DFT results

Within r2SCAN, the complex formed by substitutional Bi and substitutional C in Ge (in its lowest form at each charge) is found to have a donor level (+/0) above Ev of 0.16 eV, a pressure derivative of the (+1/0) level position above the valence-band maximum of 14 meV/GPa and a pressure coefficient of the depth of the (+1/0) charge transition level below the conduction band edge of 33 meV/GPa.
The reaction In(CH3)3(g) + H* → In(CH3)2* + CH4(g) (exchange with a surface group; the molecule's C atom bonds to the surface group's H atom, and the rest of the molecule stays on the surface) at a surface In atom on hydrogen-terminated InN(0001) surface (H on three top atoms in four, 1.30 nm² cell) was studied in r2SCAN+rVV10 (remark: a carrier lies partly on the slab's underside; other bonds change too), where its TS distance between the C and H atoms that become bonded equals 1.52 Å, its TS bond length of the In–C bond that is cleaved equals 2.38 Å, its TS bond length of the In–H bond that is cleaved equals 2.01 Å and its lower limit of the transition-state imaginary frequency equals 1135 cm-1.
An O atom (bonded to 2 In and 2 Ga; 3.22 Å from the defect) at interstitial H (charge -1; as H on metal; nearest metals Zn at 1.7 Å, Zn at 1.8 Å, Ga at 3.1 Å, Zn at 3.1 Å and Ga at 3.2 Å) in amorphous In-Ga-Zn oxide (In:Ga:Zn = 3:2:1) was studied in HSE06 on r2SCAN geometries (remark: such values missed their lab check; a learned potential made the glass; usually not the lowest form at this charge), where its C_Q(¹⁷O) equals 3.12 MHz.
an extra Ag atom in amorphous ZrSiO4 (charge +1, Fermi level at mid-gap, mean over cells' lowest sites) was studied in DD-PBE0 on r2SCAN geometries (remark: not checked against measurements; a learned potential made the glass), where its solution energy relative to a free Ag atom equals -2.20 eV.